When Mg2ScY3 [P4/mmm] ([100] axis strained uniaxially by +1.5%) is calculated with GGA-PBEsol (remark: without LO-TO splitting), the highest zone-center phonon frequency is 225 cm-1.
When N2ScTi [R-3m] is calculated with PET-MAD-S 1.6 (machine-learned potential), the elastic constant C44 is 181.2 GPa, the Poisson's ratio (Hill average) is 0.205, the longitudinal speed of sound in a polycrystal is 9.729 km/s, the transverse speed of sound in a polycrystal is 5.926 km/s and the elastic Debye temperature is 894.2 K.
When Pb5C2Ge3 [R3m] (at 4 GPa) is calculated with GGA-PBEsol, the volume is 24.5 Å³/atom.
We ran GGA-PBEsol on GdInPd2 [Immm] and found that its density of states within about 0.4 eV of the Fermi level is 0.602 states/eV per atom, its spin polarisation near the Fermi level is -4.12 % and its largest spin moment on one atom is 7.008 μB.
We ran HISS on L11 PdAg [R-3m] and found that its density of states within about 0.2 eV of the Fermi level is 0.298 states/eV per atom and its mean Fermi velocity is 9.010 10⁵ m/s.
When AsB2P [P-4m2] ([100] axis strained uniaxially by -3.6%) is calculated with r2SCAN meta-GGA, the volume is 12.3 Å³/atom.
We ran PET-OMAD-S (machine-learned potential) on Al3InN3P [Pm] and found that its formation energy is -0.78 eV/atom.
We ran GGA-PBEsol on CuV5 [Cmmm] and found that its volume is 12.7 Å³/atom.
We ran GGA-PBEsol on dicobalt carbide [Pnnm] ((001) biaxial strain, ε∥ = -2.25%, ε⊥ = 0) and found that its lowest optical phonon at the zone centre (negative if imaginary) is 172.8 cm⁻¹.
We ran HSE06 hybrid DFT on Cu2GeS2Te [Imm2] ([010] axis strained uniaxially by +2%) and found that its calculated band gap is 1.11 eV.
When Cd2S5SeZn4 [R3m] is calculated with r2SCAN meta-GGA, the volume is 21.9 Å³/atom.
When CuAgHgSiTe4 [I-4] is calculated with r2SCAN meta-GGA, the bulk modulus is 49 GPa.
We ran HSE06 hybrid DFT on Cd4S2Se3Zn [R3m] ((0001) biaxial strain, ε∥ = +2%, ε⊥ = 0) and found that its lowest optical phonon at the zone centre (negative if imaginary) is 28.57 cm⁻¹.
We ran r2SCAN meta-GGA on silver indium telluride [I-42m] (remark: doubtful) and found that its hole mass (harmonic mean over directions) is 0.607 m_e.
When Hg4S3Se [I4/mmm] (on the lattice of Cd4S3Se) is calculated with PET-MAD-S 1.6 (machine-learned potential) (remark: without LO-TO splitting), the highest zone-center phonon frequency is 263 cm-1.
When GeSi3 [P-4m2] ((001) biaxial strain, ε∥ = +1.5%, ε⊥ = 0) is calculated with optPBE-vdW, the calculated band gap is 0.57 eV.